[non-SCC DFTB (tight binding)] low cristobalite (SiO2), -1.5% [001] uniaxial strain: lowest zone-centre optic mode frequency (negative when imaginary) = 45.29 cm^-1
[DFT-PBEsol] WMoO6 (P4mm, tetragonal), (001) biaxial strain, ε = -1% (remark: doubtful: the gap is so narrow that the bands may be crossed or inverted): computed E_g^dir = 0.102 eV